Simulation summary

According to mBEEF, cobalt at the silicon position in Hf<sub>5</sub>Si<sub>3</sub> (P6<sub>3</sub>/mcm) (1/12 substitution) (remark: doubtful: it includes the strain energy of another functional's geometry) has a substitution energy of 1.89 eV.